DFT results

Calculations on the reaction Mg (adatom) + In (top layer) → Mg (top layer) + In (adatom) (incorporation of an adatom) on InAs(110) clean surface (cell cross-section 1.57 nm² parallel to the surface) with r2SCAN+rVV10 (remark: includes a rearrangement of the surface) yield a mean Mg–host bond length (Mg as an adatom) of 2.67 angstrom and a mean length of the bonds between magnesium in the uppermost layer and neighbouring host atoms of 2.61 angstrom.